Relaxed structures from a DFT study of V on Si's site at the C core of the basal 90° Shockley partial in SiC (P63mc)

They can include metastable forms and reference structures, such as a clean host or a free molecule. Learned potentials proposed many of the starting structures, and made any amorphous part.

The defect in the dipole's cell (C448Si447V, net moment 1 μB), relaxed in r2SCAN:
896
Lattice="19.5304 -20.1947 -1.4829 17.7455 20.1947 1.5496 0 0 12.3107" pbc="T T T"
C 7.029 -2.963 -0.067
Si 5.345 -2.249 -0.092
C 19.104 -17.97 -0.033
Si 20.902 -17.345 -0.032
C 20.984 -15.451 -0.009
C 15.689 -15.425 -0.014
Si 17.463 -14.802 -0.008
Si 22.777 -14.826 -0.001
C 17.5 -12.909 0.013
C 22.815 -12.92 0.024
Si 15.737 -12.278 0.014
Si 21.042 -12.286 0.022
Si 26.389 -12.31 0.046
C 10.429 -10.418 0.024
C 15.737 -10.398 0.032
C 21.052 -10.391 0.04
Si 13.963 -9.782 0.032
Si 19.272 -9.76 0.04
Si 24.619 -9.745 0.049
C 8.648 -7.954 0.007
Si 10.422 -7.362 0.037
C 31.814 -5.315 0.027
Si 6.943 -4.846 -0.025
Si 28.179 -4.573 0.036
C 33.737 -2.81 -0.007
C 28.169 -2.6 0.001
Si 31.969 -2.149 -0.023
C 26.399 -10.393 0.052
C 13.942 -7.903 0.05
C 19.25 -7.864 0.059
C 24.615 -7.829 0.064
C 29.973 -7.822 0.051
Si 15.697 -7.262 0.058
Si 21.022 -7.23 0.065
Si 26.399 -7.175 0.066
C 10.415 -5.514 0.06
C 15.646 -5.38 0.08
C 20.968 -5.339 0.086
C 26.383 -5.254 0.08
Si 12.146 -4.831 0.078
Si 17.393 -4.729 0.087
Si 22.737 -4.692 0.094
C 12.097 -2.952 0.117
C 17.28 -2.837 0.109
C 22.62 -2.799 0.123
Si 10.338 -2.45 0.134
Si 15.484 -2.221 0.117
Si 20.792 -2.187 0.116
Si 26.224 -2.074 0.131
C 15.265 -0.336 0.135
C 20.575 -0.304 0.135
Si 18.767 0.322 0.124
Si 13.432 0.27 0.183
Si 24.045 0.369 0.194
C 25.84 -0.22 0.299
C 9.946 -0.625 0.364
C 8.403 -0.534 1.151
C 29.622 -0.194 1.302
C 2.937 -0.317 1.415
Si 4.766 0.296 1.374
Si 31.412 0.386 1.424
C 4.94 2.186 1.436
Si 6.779 2.77 1.446
Si 18.246 -17.333 1.508
C 23.658 -15.47 1.535
C 18.329 -15.442 1.528
Si 14.833 -14.778 1.528
Si 20.111 -14.812 1.534
C 14.857 -12.896 1.549
Si 7.768 -7.353 1.54
C 7.783 -5.496 1.526
C 4.442 -2.873 1.454
C 31 -2.758 1.529
Si 7.914 -2.384 1.462
Si 2.717 -2.213 1.455
Si 34.671 -2.185 1.526
Si 29.209 -2.05 1.5
C 34.882 -0.291 1.489
Si 36.686 0.333 1.502
C 31.587 2.274 1.498
Si 33.361 2.881 1.512
Si 28.166 3.02 1.524
C 6.822 4.678 1.498
C 28.178 4.868 1.54
Si 29.948 5.449 1.538
C 12.207 9.782 1.549
Si 10.43 10.442 1.543
C 15.801 12.311 1.53
C 21.102 12.285 1.536
Si 17.586 12.932 1.528
Si 22.874 12.889 1.538
Si 12.243 12.977 1.528
C 17.646 14.825 1.507
C 22.915 14.768 1.516
Si 14.1 15.486 1.503
Si 19.437 15.453 1.504
C 19.558 17.35 1.474
Si 17.814 17.996 1.473
C 20.152 -12.913 1.556
C 25.489 -12.943 1.578
Si 13.092 -12.274 1.551
Si 18.383 -12.284 1.556
Si 23.713 -12.293 1.568
C 13.088 -10.408 1.567
C 18.389 -10.395 1.575
C 23.725 -10.388 1.584
Si 11.313 -9.81 1.566
Si 16.614 -9.766 1.575
Si 21.942 -9.754 1.583
Si 27.291 -9.744 1.594
C 11.302 -7.948 1.577
C 16.588 -7.877 1.595
C 21.928 -7.85 1.601
C 27.296 -7.816 1.601
Si 13.055 -7.301 1.592
Si 18.352 -7.244 1.601
Si 23.706 -7.208 1.606
Si 29.08 -7.168 1.589
C 13.02 -5.429 1.618
C 18.295 -5.356 1.622
C 23.665 -5.309 1.626
C 29.093 -5.233 1.576
Si 9.547 -4.926 1.603
Si 14.756 -4.759 1.624
Si 20.053 -4.714 1.629
Si 30.925 -4.658 1.563
Si 25.445 -4.644 1.63
C 10.474 2.164 1.617
C 15.934 2.2 1.643
C 21.247 2.229 1.643
C 26.43 2.389 1.637
Si 12.287 2.766 1.635
Si 17.697 2.836 1.635
Si 22.985 2.876 1.644
C 12.237 4.679 1.597
C 17.613 4.725 1.608
C 22.92 4.76 1.609
Si 8.627 5.297 1.556
Si 14.019 5.333 1.598
Si 19.377 5.364 1.605
Si 24.663 5.43 1.596
C 8.635 7.227 1.553
C 13.992 7.242 1.576
C 19.338 7.257 1.582
C 24.642 7.3 1.578
C 29.954 7.318 1.559
Si 12.204 7.868 1.567
Si 17.558 7.879 1.577
Si 22.868 7.893 1.579
Si 28.18 7.919 1.562
C 17.55 9.771 1.557
C 22.856 9.766 1.563
Si 15.777 10.409 1.55
Si 21.089 10.397 1.557
Si 26.397 10.377 1.566
C 9.571 -3.094 1.661
C 14.657 -2.874 1.652
C 19.933 -2.821 1.652
C 25.351 -2.745 1.667
Si 12.876 -2.268 1.666
Si 18.124 -2.202 1.651
Si 23.486 -2.156 1.667
C 12.587 -0.416 1.706
C 17.917 -0.317 1.664
C 23.217 -0.279 1.719
Si 16.1 0.306 1.671
Si 21.416 0.338 1.679
Si 26.623 0.544 1.881
V 10.553 0.166 1.957
Si 7.489 0.213 2.799
Si 28.833 0.548 2.805
C 5.619 -0.358 2.885
C 19.104 -17.97 3.044
Si 20.902 -17.345 3.046
Si 6.937 -4.855 3.049
C 7.016 -2.981 3.001
Si 5.336 -2.254 2.981
C 32.239 -0.262 2.977
Si 2.076 0.322 2.962
Si 34.038 0.349 3.023
C 7.679 2.107 2.985
C 2.242 2.213 2.985
C 34.206 2.239 3.048
C 29.008 2.394 3.042
Si 4.056 2.827 2.982
Si 30.767 2.942 3.044
Si 5.931 5.335 3.037
C 14.977 14.842 3.046
C 20.292 14.808 3.047
Si 22.073 15.423 3.045
Si 16.78 15.466 3.042
C 16.898 17.364 3.017
C 20.984 -15.451 3.069
C 15.69 -15.426 3.063
Si 17.463 -14.802 3.07
Si 22.776 -14.826 3.077
C 17.5 -12.909 3.091
C 22.815 -12.921 3.101
Si 15.737 -12.278 3.092
Si 21.042 -12.286 3.099
Si 26.388 -12.31 3.124
C 10.429 -10.418 3.102
C 15.736 -10.398 3.11
C 21.052 -10.391 3.118
C 26.399 -10.393 3.13
Si 13.963 -9.781 3.11
Si 19.272 -9.76 3.118
Si 24.619 -9.745 3.127
C 8.648 -7.953 3.085
C 13.942 -7.903 3.129
C 19.25 -7.864 3.137
C 24.616 -7.829 3.142
C 29.973 -7.822 3.129
Si 10.421 -7.36 3.116
Si 15.697 -7.261 3.137
Si 21.022 -7.23 3.143
Si 26.399 -7.175 3.143
C 10.413 -5.511 3.141
C 31.814 -5.315 3.105
Si 28.18 -4.573 3.113
C 33.738 -2.811 3.071
C 28.17 -2.6 3.078
Si 31.969 -2.149 3.055
Si 9.536 2.709 3.136
C 9.523 4.642 3.119
C 14.931 4.708 3.143
C 20.274 4.737 3.149
C 25.545 4.831 3.135
C 30.812 4.815 3.072
Si 11.32 5.301 3.127
Si 16.706 5.351 3.141
Si 22.029 5.381 3.144
Si 27.3 5.465 3.09
C 11.31 7.225 3.108
C 16.67 7.251 3.119
C 21.995 7.267 3.122
C 27.294 7.325 3.1
Si 9.53 7.87 3.094
Si 14.884 7.874 3.112
Si 20.219 7.883 3.118
Si 25.519 7.911 3.113
C 9.537 9.793 3.082
C 14.882 9.774 3.092
C 20.208 9.767 3.098
C 25.511 9.772 3.107
Si 13.105 10.419 3.086
Si 18.438 10.404 3.092
Si 23.738 10.385 3.099
C 13.127 12.331 3.069
C 18.459 12.3 3.071
C 23.74 12.259 3.081
Si 14.921 12.946 3.066
Si 20.236 12.919 3.07
C 15.645 -5.379 3.161
C 20.968 -5.339 3.164
C 26.384 -5.254 3.158
Si 12.138 -4.818 3.16
Si 17.391 -4.729 3.165
Si 22.737 -4.692 3.171
C 12.079 -2.93 3.204
C 17.275 -2.836 3.188
C 22.619 -2.799 3.201
Si 10.313 -2.401 3.232
Si 15.476 -2.222 3.192
Si 20.791 -2.187 3.194
Si 26.224 -2.074 3.209
C 15.238 -0.337 3.216
C 20.574 -0.304 3.213
Si 13.389 0.267 3.24
Si 18.766 0.322 3.201
C 13.231 2.165 3.186
C 18.603 2.214 3.178
C 23.866 2.26 3.189
Si 15.009 2.813 3.174
Si 20.354 2.85 3.176
Si 25.569 2.969 3.174
Si 24.046 0.369 3.271
C 25.841 -0.22 3.377
C 9.742 -0.571 3.658
C 8.25 -0.586 4.245
C 29.622 -0.194 4.38
C 4.439 -2.876 4.532
Si 7.867 -2.413 4.548
Si 2.715 -2.214 4.533
C 2.931 -0.318 4.494
Si 4.756 0.293 4.455
Si 31.413 0.386 4.502
C 4.935 2.184 4.516
Si 6.772 2.77 4.529
Si 17.813 17.996 4.55
C 18.01 19.892 4.523
Si 18.246 -17.333 4.586
C 23.656 -15.47 4.613
C 18.329 -15.442 4.606
Si 14.833 -14.778 4.606
Si 20.111 -14.812 4.611
C 14.857 -12.896 4.627
C 20.152 -12.913 4.634
Si 13.092 -12.274 4.628
Si 18.383 -12.284 4.634
Si 23.712 -12.293 4.646
C 13.088 -10.408 4.645
Si 11.313 -9.809 4.644
Si 7.767 -7.353 4.618
C 7.779 -5.496 4.604
Si 30.925 -4.658 4.641
C 31 -2.758 4.607
Si 34.672 -2.185 4.603
Si 29.209 -2.05 4.577
C 34.882 -0.291 4.567
Si 36.686 0.333 4.58
C 31.587 2.274 4.575
Si 33.361 2.881 4.589
Si 28.166 3.02 4.602
C 6.819 4.679 4.576
C 28.178 4.868 4.618
Si 8.624 5.295 4.64
Si 29.948 5.449 4.616
C 8.635 7.226 4.633
C 29.954 7.318 4.636
Si 12.204 7.867 4.645
Si 28.18 7.919 4.64
C 12.207 9.781 4.627
C 17.55 9.771 4.634
C 22.856 9.766 4.641
Si 10.43 10.442 4.621
Si 15.777 10.408 4.628
Si 21.089 10.396 4.634
Si 26.397 10.378 4.644
C 15.801 12.311 4.608
C 21.1 12.283 4.613
Si 17.585 12.932 4.606
Si 22.872 12.886 4.615
Si 12.243 12.977 4.606
C 17.646 14.825 4.585
C 22.91 14.763 4.593
Si 14.1 15.486 4.581
Si 19.437 15.452 4.581
C 19.558 17.35 4.55
C 25.488 -12.943 4.656
C 18.389 -10.395 4.652
C 23.725 -10.388 4.661
Si 16.614 -9.766 4.653
Si 21.942 -9.754 4.661
Si 27.291 -9.744 4.672
C 11.302 -7.948 4.655
C 16.589 -7.877 4.672
C 21.928 -7.85 4.679
C 27.296 -7.816 4.679
Si 13.054 -7.299 4.669
Si 18.352 -7.243 4.678
Si 23.707 -7.208 4.684
Si 29.08 -7.168 4.667
C 13.018 -5.425 4.694
C 18.295 -5.356 4.7
C 23.665 -5.309 4.704
C 29.093 -5.233 4.654
Si 9.543 -4.92 4.681
Si 14.751 -4.753 4.702
Si 20.053 -4.714 4.706
Si 25.445 -4.644 4.707
C 9.549 -3.086 4.747
C 14.647 -2.86 4.732
C 19.932 -2.821 4.729
C 25.351 -2.745 4.745
Si 18.122 -2.201 4.727
Si 23.486 -2.156 4.744
C 17.913 -0.317 4.739
Si 16.094 0.307 4.746
C 10.507 2.097 4.727
C 15.932 2.201 4.718
C 21.247 2.229 4.72
C 26.43 2.389 4.715
Si 12.301 2.772 4.717
Si 17.696 2.836 4.711
Si 22.985 2.876 4.721
C 12.235 4.675 4.676
C 17.612 4.725 4.685
C 22.92 4.76 4.687
Si 14.019 5.332 4.676
Si 19.377 5.364 4.683
Si 24.663 5.43 4.673
C 13.991 7.241 4.654
C 19.338 7.257 4.66
C 24.642 7.3 4.655
Si 17.558 7.879 4.654
Si 22.868 7.893 4.657
Si 12.861 -2.26 4.752
C 12.553 -0.378 4.827
C 23.217 -0.279 4.796
Si 21.416 0.338 4.756
Si 10.688 0.198 4.999
Si 26.623 0.544 4.959
Si 7.463 0.199 5.857
Si 28.833 0.548 5.883
C 5.605 -0.363 5.972
Si 2.073 0.321 6.043
C 19.104 -17.97 6.123
Si 20.902 -17.346 6.125
C 20.984 -15.451 6.147
C 15.689 -15.425 6.141
Si 17.463 -14.802 6.147
Si 6.931 -4.862 6.133
C 7 -2.994 6.092
C 33.738 -2.81 6.149
Si 5.327 -2.258 6.065
Si 31.969 -2.149 6.132
C 32.239 -0.263 6.055
Si 34.038 0.349 6.101
C 7.679 2.102 6.056
C 2.24 2.213 6.064
C 34.207 2.239 6.126
C 29.008 2.394 6.119
Si 4.054 2.827 6.062
Si 30.767 2.942 6.122
C 30.812 4.815 6.15
Si 5.929 5.335 6.116
C 13.127 12.331 6.147
C 18.458 12.299 6.148
Si 14.921 12.946 6.143
Si 20.234 12.918 6.148
C 14.977 14.842 6.123
C 20.29 14.807 6.125
Si 22.071 15.42 6.123
Si 16.78 15.466 6.12
C 16.898 17.364 6.094
Si 22.776 -14.826 6.155
C 17.5 -12.909 6.169
C 22.815 -12.92 6.179
Si 15.737 -12.277 6.169
Si 21.042 -12.286 6.177
Si 26.388 -12.311 6.201
C 10.429 -10.418 6.179
C 15.736 -10.398 6.188
C 21.052 -10.391 6.195
C 26.399 -10.393 6.207
Si 13.963 -9.781 6.187
Si 19.272 -9.76 6.195
Si 24.619 -9.745 6.205
C 8.648 -7.954 6.163
C 13.942 -7.902 6.205
C 19.251 -7.864 6.214
C 24.616 -7.829 6.22
C 29.974 -7.821 6.206
Si 10.421 -7.359 6.193
Si 15.697 -7.26 6.213
Si 21.022 -7.23 6.22
Si 26.399 -7.175 6.221
C 10.412 -5.51 6.217
C 15.644 -5.376 6.236
C 20.968 -5.339 6.241
C 26.384 -5.254 6.235
C 31.814 -5.315 6.182
Si 12.138 -4.819 6.237
Si 17.392 -4.728 6.242
Si 22.737 -4.692 6.249
Si 28.18 -4.573 6.191
C 28.17 -2.6 6.156
Si 9.54 2.697 6.22
C 9.524 4.631 6.195
C 14.934 4.71 6.222
C 20.274 4.737 6.226
C 25.545 4.831 6.213
Si 11.319 5.299 6.207
Si 16.708 5.353 6.219
Si 22.029 5.381 6.222
Si 27.3 5.465 6.168
C 11.31 7.223 6.186
C 16.67 7.252 6.197
C 21.995 7.267 6.199
C 27.294 7.325 6.177
Si 9.53 7.87 6.171
Si 14.884 7.874 6.19
Si 20.219 7.883 6.195
Si 25.519 7.911 6.19
C 9.537 9.793 6.16
C 14.882 9.774 6.17
C 20.207 9.767 6.176
C 25.511 9.772 6.184
Si 13.105 10.419 6.163
Si 18.438 10.403 6.169
Si 23.737 10.384 6.177
C 23.739 12.258 6.159
C 12.079 -2.933 6.283
C 17.275 -2.836 6.265
C 22.62 -2.799 6.278
Si 10.315 -2.402 6.314
Si 15.479 -2.219 6.272
Si 20.791 -2.187 6.271
Si 26.225 -2.074 6.286
C 15.247 -0.335 6.296
C 20.573 -0.304 6.289
Si 13.419 0.279 6.337
Si 18.766 0.322 6.276
Si 24.046 0.369 6.348
C 13.242 2.172 6.268
C 18.602 2.215 6.254
C 23.866 2.26 6.266
Si 15.017 2.818 6.253
Si 20.354 2.851 6.253
Si 25.569 2.969 6.252
C 25.841 -0.22 6.455
C 9.882 -0.572 6.635
C 8.302 -0.56 7.28
C 29.622 -0.194 7.457
Si 4.754 0.293 7.535
C 4.435 -2.877 7.615
Si 7.887 -2.395 7.61
Si 2.712 -2.214 7.614
C 2.929 -0.318 7.576
C 34.883 -0.291 7.645
Si 31.412 0.386 7.58
C 4.936 2.184 7.593
Si 6.776 2.77 7.602
C 19.557 17.349 7.63
Si 17.813 17.995 7.628
C 18.008 19.891 7.602
Si 18.245 -17.333 7.664
C 23.657 -15.47 7.69
C 18.329 -15.442 7.683
Si 14.833 -14.778 7.683
Si 20.11 -14.812 7.689
C 14.857 -12.896 7.705
C 20.151 -12.913 7.711
C 25.487 -12.942 7.733
Si 13.092 -12.274 7.706
Si 18.383 -12.283 7.711
Si 23.712 -12.293 7.724
C 13.088 -10.408 7.722
C 18.389 -10.395 7.73
C 23.725 -10.387 7.739
Si 11.314 -9.81 7.72
Si 16.614 -9.766 7.73
Si 21.942 -9.754 7.738
Si 27.291 -9.743 7.749
C 11.303 -7.949 7.731
C 16.589 -7.877 7.749
Si 7.767 -7.354 7.697
Si 13.055 -7.3 7.745
Si 29.08 -7.168 7.744
C 7.78 -5.499 7.683
C 29.093 -5.233 7.732
Si 30.925 -4.658 7.718
C 31 -2.757 7.685
Si 34.672 -2.185 7.682
Si 29.209 -2.05 7.655
Si 36.686 0.333 7.659
C 31.587 2.274 7.653
Si 33.361 2.881 7.667
Si 28.166 3.02 7.68
C 6.819 4.679 7.653
C 28.178 4.868 7.696
Si 8.626 5.292 7.716
Si 29.948 5.449 7.694
C 8.635 7.224 7.709
C 13.991 7.241 7.732
C 19.339 7.258 7.738
C 24.642 7.3 7.733
C 29.954 7.318 7.714
Si 12.204 7.867 7.722
Si 17.558 7.88 7.732
Si 22.868 7.893 7.734
Si 28.179 7.919 7.718
C 12.207 9.781 7.704
C 17.55 9.771 7.712
C 22.856 9.765 7.719
Si 10.43 10.443 7.698
Si 15.777 10.408 7.705
Si 21.088 10.395 7.712
Si 26.397 10.378 7.722
C 15.801 12.311 7.685
C 21.099 12.282 7.691
Si 17.585 12.932 7.683
Si 22.87 12.884 7.693
Si 12.243 12.977 7.683
C 17.646 14.825 7.663
C 22.906 14.759 7.672
Si 14.101 15.486 7.659
Si 19.436 15.452 7.659
C 21.928 -7.85 7.756
C 27.296 -7.815 7.756
Si 18.352 -7.243 7.756
Si 23.706 -7.208 7.761
C 13.02 -5.427 7.77
C 18.295 -5.356 7.777
C 23.665 -5.309 7.781
Si 9.543 -4.921 7.757
Si 14.753 -4.754 7.78
Si 20.053 -4.714 7.784
Si 25.445 -4.644 7.785
C 9.556 -3.091 7.822
C 14.652 -2.861 7.809
C 19.934 -2.821 7.807
C 25.351 -2.745 7.822
Si 12.868 -2.26 7.829
Si 18.125 -2.202 7.804
Si 23.486 -2.156 7.822
C 17.919 -0.317 7.816
Si 16.105 0.309 7.825
Si 21.417 0.338 7.833
C 10.509 2.089 7.804
C 15.937 2.202 7.797
C 21.247 2.229 7.798
C 26.43 2.389 7.793
Si 12.304 2.772 7.797
Si 17.699 2.837 7.79
Si 22.985 2.876 7.799
C 12.236 4.675 7.755
C 17.614 4.726 7.763
C 22.92 4.76 7.765
Si 14.02 5.333 7.754
Si 19.378 5.365 7.76
Si 24.663 5.43 7.751
C 12.578 -0.376 7.907
C 23.217 -0.279 7.873
Si 26.623 0.544 8.037
Si 10.708 0.19 8.056
Si 7.496 0.209 8.919
C 5.624 -0.359 9.043
Si 28.833 0.548 8.961
Si 5.335 -2.253 9.139
C 32.239 -0.263 9.133
Si 2.078 0.321 9.123
C 7.686 2.108 9.131
C 2.242 2.213 9.143
Si 4.056 2.827 9.139
C 19.104 -17.97 9.2
Si 20.902 -17.345 9.202
C 20.984 -15.451 9.225
C 15.689 -15.425 9.219
Si 17.463 -14.802 9.225
Si 22.776 -14.825 9.232
C 17.5 -12.909 9.246
Si 15.737 -12.278 9.247
C 8.648 -7.954 9.241
Si 6.936 -4.854 9.207
C 7.013 -2.979 9.162
C 33.738 -2.811 9.226
C 28.169 -2.6 9.234
Si 31.969 -2.149 9.21
Si 34.037 0.349 9.178
C 34.206 2.239 9.204
C 29.008 2.394 9.197
Si 30.767 2.942 9.2
C 30.812 4.815 9.227
Si 5.929 5.336 9.192
Si 27.3 5.465 9.246
Si 9.53 7.872 9.247
C 9.537 9.794 9.237
C 14.882 9.774 9.247
Si 13.105 10.419 9.241
Si 18.438 10.403 9.247
C 13.127 12.331 9.224
C 18.458 12.299 9.226
C 23.739 12.257 9.237
Si 14.921 12.946 9.221
Si 20.234 12.917 9.225
C 14.977 14.842 9.201
C 20.289 14.807 9.204
Si 22.069 15.42 9.202
Si 16.78 15.466 9.198
C 16.898 17.364 9.173
C 22.815 -12.92 9.257
Si 21.042 -12.286 9.255
Si 26.388 -12.308 9.278
C 10.429 -10.418 9.257
C 15.737 -10.399 9.265
C 21.052 -10.391 9.273
C 26.398 -10.392 9.285
Si 13.964 -9.782 9.265
Si 19.272 -9.76 9.273
Si 24.619 -9.745 9.282
C 13.942 -7.904 9.282
C 19.25 -7.864 9.292
C 24.615 -7.828 9.297
C 29.973 -7.821 9.284
Si 10.422 -7.363 9.269
Si 15.697 -7.261 9.291
Si 21.022 -7.23 9.298
Si 26.399 -7.175 9.299
C 10.415 -5.516 9.291
C 15.646 -5.378 9.313
C 20.968 -5.339 9.318
C 26.383 -5.254 9.313
C 31.814 -5.315 9.26
Si 12.141 -4.823 9.313
Si 17.393 -4.729 9.32
Si 22.737 -4.692 9.326
Si 28.179 -4.573 9.269
C 17.279 -2.836 9.342
Si 15.485 -2.22 9.349
Si 20.792 -2.187 9.349
C 13.246 2.172 9.346
C 18.604 2.215 9.333
C 23.865 2.26 9.344
Si 9.546 2.699 9.294
Si 15.02 2.819 9.332
Si 20.355 2.851 9.332
Si 25.569 2.969 9.329
C 9.527 4.633 9.271
C 14.935 4.712 9.299
C 20.275 4.737 9.304
C 25.545 4.831 9.291
Si 11.32 5.301 9.284
Si 16.709 5.354 9.297
Si 22.029 5.381 9.299
C 11.31 7.225 9.263
C 16.671 7.253 9.274
C 21.995 7.267 9.277
C 27.294 7.325 9.255
Si 14.885 7.874 9.268
Si 20.219 7.883 9.274
Si 25.519 7.911 9.268
C 20.207 9.767 9.254
C 25.511 9.771 9.262
Si 23.737 10.384 9.255
C 12.087 -2.938 9.357
C 22.62 -2.799 9.356
Si 10.325 -2.409 9.385
Si 26.224 -2.074 9.364
C 15.261 -0.335 9.372
C 20.576 -0.304 9.367
Si 13.438 0.279 9.414
Si 18.77 0.322 9.355
Si 24.045 0.369 9.426
C 25.84 -0.22 9.532
C 9.905 -0.573 9.687
C 8.324 -0.552 10.349
C 29.622 -0.194 10.535
Si 4.777 0.294 10.613
Si 18.245 -17.333 10.741
C 4.445 -2.873 10.692
Si 7.9 -2.388 10.682
Si 2.719 -2.213 10.691
Si 29.209 -2.05 10.733
C 2.944 -0.317 10.655
C 34.882 -0.291 10.723
Si 36.685 0.334 10.736
Si 31.412 0.386 10.658
C 4.941 2.185 10.67
C 31.587 2.274 10.731
Si 6.779 2.773 10.677
Si 33.361 2.881 10.745
C 6.82 4.681 10.729
C 17.646 14.825 10.741
C 22.91 14.763 10.749
Si 14.1 15.486 10.737
Si 19.437 15.452 10.738
C 19.557 17.35 10.71
Si 17.813 17.996 10.707
C 18.011 19.892 10.682
C 23.658 -15.47 10.767
C 18.329 -15.441 10.761
Si 14.833 -14.778 10.761
Si 20.111 -14.812 10.767
C 14.857 -12.896 10.782
C 20.152 -12.913 10.789
C 25.489 -12.942 10.811
Si 13.092 -12.274 10.784
Si 18.383 -12.283 10.789
Si 23.713 -12.293 10.801
C 13.089 -10.408 10.8
C 18.389 -10.395 10.808
C 23.725 -10.388 10.817
Si 11.314 -9.81 10.798
Si 16.614 -9.767 10.808
Si 21.942 -9.754 10.816
Si 27.291 -9.743 10.827
C 11.303 -7.949 10.809
C 16.589 -7.878 10.827
C 21.928 -7.85 10.834
C 27.296 -7.815 10.834
Si 7.766 -7.353 10.774
Si 13.056 -7.303 10.822
Si 18.352 -7.244 10.833
Si 23.706 -7.208 10.839
Si 29.08 -7.167 10.822
C 7.779 -5.496 10.759
C 13.023 -5.432 10.846
C 29.093 -5.233 10.809
Si 9.544 -4.93 10.829
Si 30.925 -4.658 10.796
C 31 -2.758 10.762
Si 34.671 -2.185 10.759
Si 28.166 3.02 10.757
C 12.238 4.678 10.832
C 17.614 4.726 10.841
C 22.92 4.76 10.842
C 28.178 4.868 10.773
Si 8.625 5.303 10.787
Si 14.021 5.334 10.832
Si 19.378 5.365 10.838
Si 24.663 5.43 10.829
Si 29.948 5.449 10.771
C 8.634 7.231 10.783
C 13.992 7.242 10.809
C 19.339 7.258 10.816
C 24.642 7.3 10.811
C 29.954 7.318 10.792
Si 12.205 7.869 10.8
Si 17.558 7.88 10.81
Si 22.868 7.893 10.812
Si 28.18 7.919 10.795
C 12.207 9.782 10.782
C 17.551 9.772 10.79
C 22.856 9.765 10.797
Si 10.43 10.443 10.776
Si 15.777 10.409 10.783
Si 21.089 10.396 10.79
Si 26.397 10.377 10.8
C 15.801 12.311 10.763
C 21.1 12.283 10.769
Si 17.585 12.932 10.761
Si 22.872 12.886 10.771
Si 12.243 12.977 10.761
C 18.296 -5.356 10.855
C 23.665 -5.309 10.859
Si 14.755 -4.756 10.857
Si 20.054 -4.714 10.862
Si 25.445 -4.644 10.863
C 9.56 -3.105 10.886
C 14.657 -2.864 10.885
C 19.935 -2.821 10.885
C 25.351 -2.745 10.9
Si 12.876 -2.265 10.902
Si 18.127 -2.202 10.883
Si 23.486 -2.156 10.9
C 17.924 -0.317 10.894
Si 16.111 0.308 10.904
Si 21.416 0.338 10.911
C 10.512 2.094 10.877
C 15.937 2.202 10.875
C 21.247 2.229 10.876
C 26.43 2.389 10.87
Si 12.307 2.775 10.874
Si 17.699 2.837 10.868
Si 22.985 2.876 10.877
C 12.597 -0.381 10.972
C 23.217 -0.279 10.951
Si 10.749 0.197 11.102
Si 26.623 0.544 11.114
Si 7.539 0.222 12.007
Si 28.833 0.548 12.038
C 5.654 -0.356 12.129
C 32.239 -0.262 12.21
Si 2.077 0.322 12.197
C 7.69 2.117 12.207
C 2.243 2.214 12.219
Si 4.057 2.828 12.215
Si 34.037 0.349 12.256
C 34.206 2.239 12.282
C 29.008 2.394 12.275
Si 30.767 2.942 12.277
C 9.522 4.654 12.336
C 30.812 4.815 12.305
Si 5.931 5.335 12.269
Si 27.3 5.465 12.323
C 11.311 7.228 12.34
C 27.294 7.325 12.333
Si 9.53 7.872 12.325
Si 14.885 7.874 12.345
Si 25.519 7.911 12.346
C 9.537 9.794 12.315
C 14.882 9.774 12.325
C 20.208 9.768 12.332
C 25.511 9.771 12.34
Si 13.105 10.419 12.319
Si 18.438 10.404 12.325
Si 23.737 10.384 12.333
C 13.127 12.331 12.302
C 18.459 12.3 12.304
C 23.739 12.258 12.315
Si 14.921 12.946 12.299
Si 20.236 12.919 12.303
C 14.977 14.842 12.279
C 20.293 14.809 12.282
Si 22.074 15.424 12.28
Si 16.78 15.466 12.276
C 16.897 17.364 12.251
C 13.243 2.169 12.424
C 18.603 2.214 12.412
C 23.866 2.26 12.422
Si 9.541 2.727 12.363
Si 15.015 2.817 12.41
Si 20.355 2.85 12.41
Si 25.569 2.969 12.407
C 14.935 4.711 12.377
C 20.274 4.737 12.382
C 25.545 4.831 12.368
Si 11.32 5.306 12.36
Si 16.708 5.353 12.375
Si 22.029 5.381 12.377
C 16.671 7.252 12.352
C 21.995 7.267 12.355
Si 20.219 7.883 12.351
C 18.011 19.892 13.756
